Simulation summary

| crystal | space group | method | result |
|---|---|---|---|
| Y2NaAgS4 | Pm | PET-OMat-S (machine-learned potential) | mean atomic volume 23.9 Å3/atom |
| Cd2HfSnO6 | R3 | DFT-LDA | effective mass of electrons 0.27 m0 |